{"compound": "BiB3O3S3", "space_group": "R3, No. 146", "system": "temperature: 300, carriers: electrons, doping: 19", "method": "r2SCAN's bands with HSE06+D3's correction to the gap (with spin-orbit coupling)", "calculated band gap with spin-orbit coupling [eV]": 1.54}
{"compound": "Ba2SbBr", "space_group": "R-3m", "method": "r2SCAN+rVV10", "density [g/cm³]": 4.76, "energy above competing phases [meV/atom]": 29, "cohesive energy [eV/atom]": 3.98}
{"compound": "Sc2TiIr5B2", "space_group": "P4/mbm, No. 127", "method": "r2SCAN", "volume [Å³ per atom]": 13.6}
{"compound": "ordered Hg0.5Cd0.5O", "space_group": "C2/m, No. 12", "method": "r2SCAN+rVV10", "formation energy [eV per atom]": -0.89}